First-principles data

Compound  System  Theory  Remark  Log10 of the net rate per site in s⁻¹, ignoring competing reactions (150 °C)  Log10 of the net rate per site in s⁻¹, ignoring competing reactions (250 °C)  Log10 of the net rate per site in s⁻¹, ignoring competing reactions (350 °C)
clean Mo(110)  reaction Mo(cht)(CO)3 → Mo(cht)(CO)2* + CO* (Mo(cht)(CO)3 = tricarbonyl(cycloheptatriene)molybdenum) at a full inhibitor layer of 3-hexyne (bound by hexyne → C6H9* + ½ H2; 3.3 per nm²), 1.54 nm² cell, gas at 10 Pa  transition-state theory on rev-vdW-DF2//r2SCAN+rVV10  not checked against measurements; a spectator ligand has slipped on or left its metal; an unconfirmed saddle; with estimated vibrations  -25.6  -21.6  -18.8